compound & symmetry & method & rigidity modulus [GPa] & elastic modulus [GPa] & experiment \\
\hline
PtZn3 & P63/mmc & r²SCAN & 39 & 107 & - \\
O4PbSc2 & Pnma & r²SCAN & 74 & 191 & - \\
AlFe10 & I4/mmm & r²SCAN & 66 & 175 & - \\
Cd2ClP & I-42d & r²SCAN & 9 & 26 & - \\
GdKO4Sn & P-421m & r²SCAN & 37 & 98 & - \\
hexagonal Gd2O3 & P-3m1 & r²SCAN & 50 & 135 & Gd2O3 (monoclinic, C2/m): shear modulus = 58 GPa (polycrystal, 293 K, zero porosity, read from graph); Gd2O3 (phase not stated): Young's modulus = 124 GPa (ceramic, containing about 2% Tb, sintered at 1500 C) \\
CsHf5N8Ta2 & P-6m2 & r²SCAN & 117 & 296 & - \\
BCr2O6V & P-1 & r²SCAN & 116 & 294 & - \\
SrZn12 & I4/mmm & r²SCAN & 43 & 108 & - \\
HfPdAuIn & F-43m & r²SCAN & 27 & 77 & - \\
Ni2SeSnTe2 & P21 & r²SCAN & 46 & 118 & - \\
Tl2Ti2O7 & Fd-3m & r2SCAN+rVV10 & 47 & 130 & - \\
GeSbTe3 & R3m & r2SCAN+rVV10 & 11 & 29 & - \\
Al2Ca4Sb2Se3 & P63/mmc & r²SCAN & 34 & 83 & - \\
ordered GaSb0.25P0.75 & P63mc & r2SCAN+rVV10 & 50 & 123 & - \\
Pd3Re2 & R-3m & r²SCAN & 109 & 288 & - \\
CdO6Sn2Zn & P-1 & r²SCAN & 49 & 132 & - \\
Au2Al3Pb & P-3m1 & r²SCAN & 25 & 66 & - \\
Bi4K5LaTe10 & I41/a & r2SCAN+rVV10 & 18 & 46 & - \\
CoSeTe & P21/c & r²SCAN & 47 & 120 & - \\
CuAu-type CuGaS2 & - & r2SCAN+rVV10 & 38 & 101 & - \\
K3SbO & Cm & r2SCAN+rVV10 & 10 & 25 & - \\
scheelite-type GeHfO4 & - & r²SCAN & 104 & 273 & - \\
Ag2S3Ti & P3 & r2SCAN+rVV10 & 19 & 53 & - \\